Computed values

Crystal; Symmetry; Case; Method; Remark; Result
scandium indium aluminum oxide ScIn2AlO6; No. 187; N-on-O substitution (NO) (next to 3 Al), 1/18 substitution; r2SCAN meta-GGA; -; "net spin moment of the cell 1 μB; largest spin moment on one atom 0.649 μB"
cobalt vanadium telluride CoVTe4; No. 187; Mo-on-vanadium substitution (Mo_V), 1/4 substitution; DFT-LDA; -; "density of states within about 0.4 eV of the Fermi level 0.729 states/eV per atom; spin polarisation near the Fermi level -7.62 %; net spin moment of the cell 1.415 μB; largest spin moment on one atom 0.534 μB"
wurtzite InSb; No. 186; (11-20) surface plane, t_film = 9.2 Å; SCAN; doubtful: it includes the strain energy of another functional's geometry; surface energy 0.39 J/m²
Cd3ZnSe4; Cm; (010) surface, 4.2 Å film; HSE06@PBE; -; ionization potential 6.52 eV